DFT results

Calculations on a B substitutional in c-Si (-1 charge state, T<sub>d</sub> symmetry) with RPBE at r2SCAN's lattice yield an average distance between the defect B and its 4 neighbouring Si atoms in a supercell of 64 lattice sites sampled at a single k-point of 2.089 Å.